Simulation summary

formula; space group; method; mean interband ε″ (800–2500 nm)
orthorhombic La3Ga5; Cmcm, no. 63; r²SCAN; 31